{"compound": "β-tungsten diphosphide", "system": "(010) surface, slab thickness = 16.7 Å", "method": "revPBE", "remark": "doubtful: it includes the strain energy of another functional's geometry", "surface energy per unit area [J/m²]": 1.3}
{"compound": "Cd3SeTe2", "space_group": "#119", "system": "(100) surface, slab thickness = 9.0 Å", "method": "SevenNet-0 (machine-learned potential)", "surface energy per unit area [J/m²]": 0.2}
{"compound": "Li4NCl", "space_group": "#166", "system": "(11-20) surface, slab thickness = 7.2 Å", "method": "LDA", "remark": "doubtful: it includes the strain energy of another functional's geometry", "surface energy per unit area [J/m²]": 0.7}
{"compound": "Si3CGe2", "space_group": "#156", "system": "(11-20) surface, slab thickness = 7.3 Å", "method": "PBE", "remark": "doubtful: it includes the strain energy of another functional's geometry", "surface energy per unit area [J/m²]": 0.5}
{"compound": "MnNiO2", "space_group": "#123", "system": "(110) surface, slab thickness = 8.7 Å", "method": "PET-OMat-S (machine-learned potential)", "remark": "not the ground state", "surface energy per unit area [J/m²]": 0.6}
{"compound": "SrZn2Ag", "space_group": "#123", "system": "(110) surface, slab thickness = 7.3 Å", "method": "SevenNet-l3i5 (machine-learned potential)", "surface energy per unit area [J/m²]": 0.3}
{"compound": "Fe2PtNi", "space_group": "Pmmm", "system": "(110) surface, 4.2 Å film", "method": "PET-OMat-S (machine-learned potential)", "surface energy per unit area [J/m²]": 1.8}
{"compound": "Ga2InP2As", "space_group": "#44", "system": "(010) surface, slab thickness = 6.0 Å", "method": "PET-OMAD-S (machine-learned potential)", "surface energy per unit area [J/m²]": 0.8}
{"compound": "LaSi2TaO8", "space_group": "#119", "system": "(100) surface, slab thickness = 6.9 Å", "method": "MACE-MPA-0 (machine-learned potential)", "surface energy per unit area [J/m²]": 0.5}
{"compound": "Ga4AlP2As3", "space_group": "#119", "system": "(100) surface, slab thickness = 3.9 Å", "method": "LDA", "remark": "doubtful: it includes the strain energy of another functional's geometry", "surface energy per unit area [J/m²]": 0.7}
{"compound": "CoPtNiAl3", "space_group": "#38", "system": "(010) surface, slab thickness = 8.2 Å", "method": "PBEsol", "surface energy per unit area [J/m²]": 1.7}
{"compound": "titanium dioxide-B", "system": "(100) surface, slab thickness = 5.8 Å", "method": "vdW-DF-cx", "remark": "doubtful: it includes the strain energy of another functional's geometry", "surface energy per unit area [J/m²]": 1.7, "expt.": "TiO2 (rutile, P42/mnm): mean surface energy = 2.2 J/m² (anhydrous surface)"}
{"compound": "Hg2SSe", "space_group": "#156", "system": "(11-20) surface, slab thickness = 8.5 Å", "method": "PBEsol", "surface energy per unit area [J/m²]": 0.2}
{"compound": "anatase hafnium oxide", "space_group": "#141", "system": "(110) surface, slab thickness = 7.0 Å", "method": "LDA", "remark": "doubtful: it includes the strain energy of another functional's geometry", "surface energy per unit area [J/m²]": 2.1}
{"compound": "scheelite zirconium germanate", "system": "(001) surface, slab thickness = 5.3 Å", "method": "r²SCAN", "surface energy per unit area [J/m²]": 1.1}
{"compound": "KO3Cl phase II", "space_group": "R3m", "system": "(11-20) surface, 8.6 Å film", "method": "MACE-MPA-0 (machine-learned potential)", "surface energy per unit area [J/m²]": 0.2}
{"compound": "Nb2AsP", "space_group": "#7", "system": "(010) surface, slab thickness = 14.3 Å", "method": "PBEsol", "surface energy per unit area [J/m²]": 2.2}
{"compound": "AgZn2", "space_group": "#194", "system": "(10-10) surface, slab thickness = 4.4 Å", "method": "r²SCAN", "surface energy per unit area [J/m²]": 1.0}
{"compound": "Sn2CGe", "space_group": "#186", "system": "(10-10) surface, slab thickness = 10.1 Å", "method": "PET-OMat-S (machine-learned potential)", "surface energy per unit area [J/m²]": 0.5}
{"compound": "B3NP2", "space_group": "Imm2", "system": "(100) surface, 9.0 Å film", "method": "revPBE", "remark": "doubtful: it includes the strain energy of another functional's geometry", "surface energy per unit area [J/m²]": 0.9}
{"compound": "InGaBAs3", "space_group": "#156", "system": "(11-20) surface, slab thickness = 7.9 Å", "method": "PET-MAD-S 1.6 (machine-learned potential)", "surface energy per unit area [J/m²]": 0.4}
{"compound": "GeSiO4", "space_group": "P21/c", "system": "(010) surface, 6.5 Å film", "method": "PBE+D3(BJ)", "remark": "doubtful: it includes the strain energy of another functional's geometry", "surface energy per unit area [J/m²]": 1.3}
{"compound": "CdPbSSe", "space_group": "R3m", "system": "(11-20) surface, 6.1 Å film", "method": "PBEsol", "surface energy per unit area [J/m²]": 0.4}
{"compound": "LaYO3", "space_group": "P3m1", "system": "(11-20) surface, 3.8 Å film", "method": "MACE-MPA-0+D3(BJ) (machine-learned potential)", "surface energy per unit area [J/m²]": 1.2}